When Al-site Pb in ordered In0.25Al0.75P (P-43m) (ordered phase of the alloy) is calculated with HSE (remark: this method missed its lab check on levels), the zero-phonon line for hole capture in charge state 0 is 1.70 eV, the lattice relaxation energy for hole capture by the 0 charge state is 0.26 eV, the average phonon energy for hole capture in charge state 0 is 39 meV, the lower limit of the Huang-Rhys parameter for hole capture at q = 0 is 6.7, the classical hole capture barrier (q = 0) is 1.96 eV and the peak emission energy Eem for hole capture at charge 0 (if radiative) is 1.44 eV. We ran r²SCAN with HSE06 band edges on Au in an interstitial position in alpha-gallium sesquioxide (R-3c) (remark: a lower state may be missing; an unsure finite-size correction; a charge may not be stable; the guest may have taken a host atom's site) and found that its zero-phonon line for hole capture in charge state +2 is 2.36 eV, its lattice relaxation energy for hole capture by the +2 charge state is 1.01 eV, its average phonon energy for hole capture in charge state +2 is 52 meV, its lower limit of the Huang-Rhys parameter for hole capture at q = +2 is 19.3, its classical hole capture barrier (q = +2) is 0.45 eV and its 300 K emission peak width (FWHM) for capture of a VBM hole by the +2 charge state is 0.62 eV. We ran DD-RSH-CAM on W in an interstitial position in ordered In0.5Al0.5P (P-4m2) (remark: a lower state may be missing; this method missed its lab check on levels) and found that its zero-phonon line for hole capture in charge state 0 is 1.37 eV, its lattice relaxation energy for hole capture by the 0 charge state is 0.18 eV, its average phonon energy for hole capture in charge state 0 is 31 meV, its lower limit of the Huang-Rhys parameter for hole capture at q = 0 is 5.9, its classical hole capture barrier (q = 0) is 1.91 eV and its peak emission energy Eem for hole capture at charge 0 (if radiative) is 1.18 eV. We ran HSE on Ta in an interstitial position in rhombohedral barium metatitanate (R3m) (remark: a lower state may be missing; an unsure finite-size correction; the guest may have taken a host atom's site; this method missed its lab check on levels) and found that its zero-phonon transition energy for electron capture by the q = +5 defect is 2.53 eV, its reorganisation energy λ for electron capture by a centre of charge +5 is 1.56 eV, its average phonon energy for electron capture in charge state +5 is 46 meV, its classical electron capture barrier for charge state +5 is 0.15 eV, its peak emission energy Eem for electron capture at charge +5 (if radiative) is 0.97 eV and its full width at half maximum of the emission band at 300 K for electron capture at charge +5 is 0.75 eV. We ran DD-RSH-CAM on Zn-site Zr in cubic zinc monosulfide and found that its zero-phonon line for hole capture in charge state +1 is 2.12 eV, its lattice relaxation energy for hole capture by the +1 charge state is 0.40 eV, its average phonon energy for hole capture in charge state +1 is 39 meV, its lower limit of the Huang-Rhys parameter for hole capture at q = +1 is 10.4, its classical hole capture barrier (q = +1) is 1.81 eV and its peak emission energy Eem for hole capture at charge +1 (if radiative) is 1.71 eV. We ran DD-RSH-CAM on Al-site Nb in ordered Sc0.125Al0.875N (Cm) (atomically ordered alloy, substitution at the 2a Wyckoff site, 4 neighbouring N atoms, average site–N distance 1.91 Å) and found that its zero-phonon line for hole capture in charge state +1 is 3.27 eV, its lattice relaxation energy for hole capture by the +1 charge state is 0.81 eV, its average phonon energy for hole capture in charge state +1 is 91 meV, its lower limit of the Huang-Rhys parameter for hole capture at q = +1 is 8.9, its classical hole capture barrier (q = +1) is 1.88 eV and its peak emission energy Eem for hole capture at charge +1 (if radiative) is 2.46 eV. We ran HSE on Mg-site Ge in ordered Mg0.75Cd0.25Te (P-43m) (ordered phase of the alloy) and found that its zero-phonon transition energy for electron capture by the q = +1 defect is 1.66 eV, its reorganisation energy λ for electron capture by a centre of charge +1 is 0.35 eV, its average phonon energy for electron capture in charge state +1 is 20 meV, its lower-bound Huang-Rhys factor for capture of an electron by the defect with charge +1 is 18.0, its classical electron capture barrier for charge state +1 is 1.20 eV and its peak emission energy Eem for electron capture at charge +1 (if radiative) is 1.30 eV. We ran HSE on Rh on Al's site in zinc-blende AlP (F-43m) and found that its zero-phonon transition energy for electron capture by the q = +1 defect is 1.56 eV, its reorganisation energy λ for electron capture by a centre of charge +1 is 0.29 eV, its average phonon energy for electron capture in charge state +1 is 33 meV, its lower-bound Huang-Rhys factor for capture of an electron by the defect with charge +1 is 8.6, its classical electron capture barrier for charge state +1 is 1.40 eV and its peak emission energy Eem for electron capture at charge +1 (if radiative) is 1.27 eV. We ran HSE on Ir on Ge's site in Ge4SeS3 (P-1) (an ordered alloy, on the 2i site with 2 S + 1 Se neighbours at a mean 2.48 Å) (remark: a charge may not be stable) and found that its zero-phonon transition energy for electron capture by the q = 0 defect is 0.84 eV, its reorganisation energy λ for electron capture by a centre of charge 0 is 0.33 eV, its average phonon energy for electron capture in charge state 0 is 23 meV, its lower-bound Huang-Rhys factor for capture of an electron by the defect with charge 0 is 14.2, its classical electron capture barrier for charge state 0 is 0.20 eV and its peak emission energy Eem for electron capture at charge 0 (if radiative) is 0.51 eV. When interstitial Ag in HfZrO4 (Cmmm) is calculated with r²SCAN with HSE06 band edges (remark: a lower state may be missing; the carriers may be the host's own), the zero-phonon transition energy for electron capture by the q = +2 defect is 3.67 eV, the reorganisation energy λ for electron capture by a centre of charge +2 is 1.06 eV, the average phonon energy for electron capture in charge state +2 is 59 meV, the classical electron capture barrier for charge state +2 is 1.61 eV and the full width at half maximum of the emission band at 300 K for electron capture at charge +2 is 0.65 eV. We ran DD-RSH-CAM on Mo-site Sc in 2H-molybdenum(IV) telluride (P63/mmc) (remark: this method missed its lab check on levels) and found that its zero-phonon transition energy for electron capture by the q = 0 defect is 0.75 eV, its reorganisation energy λ for electron capture by a centre of charge 0 is 0.03 eV, its peak emission energy Eem for electron capture at charge 0 (if radiative) is 0.71 eV and its full width at half maximum of the emission band at 300 K for electron capture at charge 0 is 0.10 eV. We ran r²SCAN+rVV10 with HSE06 band edges on Sb-site Cl in ordered AlSb0.5As0.5 (P-4m2) (ordered phase of the alloy) and found that its zero-phonon line for hole capture in charge state +1 is 0.76 eV, its lattice relaxation energy for hole capture by the +1 charge state is 0.78 eV, its average phonon energy for hole capture in charge state +1 is 22 meV, its lower limit of the Huang-Rhys parameter for hole capture at q = +1 is 35.2 and its classical hole capture barrier (q = +1) is 0.00 eV. When Mo-site Er in 2H-molybdenum(IV) selenide is calculated with r²SCAN+rVV10 with HSE06 band edges (remark: the carriers may be the host's own; this method missed its lab check on levels), the zero-phonon transition energy for electron capture by the q = 0 defect is 1.06 eV, the reorganisation energy λ for electron capture by a centre of charge 0 is 0.02 eV and the full width at half maximum of the emission band at 300 K for electron capture at charge 0 is 0.08 eV. When Mn in an interstitial position in luzonite-type Ga0.75Al0.25As (ordered phase of the alloy) is calculated with HSE (remark: a lower state may be missing; this method missed its lab check on levels), the zero-phonon line for hole capture in charge state +1 is 1.25 eV, the lattice relaxation energy for hole capture by the +1 charge state is 0.57 eV, the peak emission energy Eem for hole capture at charge +1 (if radiative) is 0.67 eV and the 300 K emission peak width (FWHM) for capture of a VBM hole by the +1 charge state is 0.42 eV. We ran DD-RSH-CAM on Zn-site Ba in ordered Mg0.25Zn0.75Se (P-43m) (ordered phase of the alloy) and found that its zero-phonon transition energy for electron capture by the q = +1 defect is 3.03 eV, its reorganisation energy λ for electron capture by a centre of charge +1 is 0.31 eV, its average phonon energy for electron capture in charge state +1 is 18 meV, its classical electron capture barrier for charge state +1 is 6.07 eV, its peak emission energy Eem for electron capture at charge +1 (if radiative) is 2.73 eV and its full width at half maximum of the emission band at 300 K for electron capture at charge +1 is 0.30 eV. When Al-site Pd in rhombohedral lanthanum aluminium oxide (R-3c) is calculated with HSE, the zero-phonon transition energy for electron capture by the q = +1 defect is 2.85 eV, the reorganisation energy λ for electron capture by a centre of charge +1 is 1.36 eV, the average phonon energy for electron capture in charge state +1 is 85 meV, the lower-bound Huang-Rhys factor for capture of an electron by the defect with charge +1 is 16.1, the classical electron capture barrier for charge state +1 is 0.41 eV and the peak emission energy Eem for electron capture at charge +1 (if radiative) is 1.49 eV.